First-principles data

substitutional Mn on the B site (Mn_B) in freestanding monolayer h-BN | rev-vdW-DF2 | favoured charge state q for EF in the middle of the gap 0.00 e
elementary step CH2CCH* → CHCCH* + H* at the N/Ti-terminated (100) surface of TiN | harmonic transition-state theory on r²SCAN+rVV10//rev-vdW-DF2 (remark: the same calculation in rev-vdW-DF2 missed its lab check on barriers) | base-10 logarithm of the forward reaction rate constant in s⁻¹ at 200 °C -6.1 | base-10 logarithm of the forward reaction rate constant in s⁻¹ at 300 °C -2.8 | base-10 logarithm of the forward reaction rate constant in s⁻¹ at 400 °C -0.5 | log10 of the reverse rate constant in s⁻¹ at 300 °C, per site at unit coverages 6.1